{"formula": "half-Heusler ZrRhSb", "xc": "r2SCAN+rVV10, harmonic", "root-mean-square displacement of Sb along one axis at 298 K by r2SCAN with dispersion forces [Å]": 0.0637}